{"compound": "bare NiSi(010), in the setting Pnma, whose b is the shortest axis", "system": "surface Ni atom (bonded to 5 Si, and to As of the adsorbate; 0.1 Å below the adsorbate-free surface's top heavy atom) beside reacted AsH3 (split into AsH (on Ni and Si) and 2 × H (on Si)), coverage 0.89 per nm²", "method": "PBEsol ΔSCF on r2SCAN+rVV10 geometries", "remark": "its lab check passed, but had no case like this; the thin slab distorts; the surface is metastable, as it has a lower form; other products may be lower", "ΔBE(Ni 2p3/2) vs. the substrate peak [eV]": -0.54}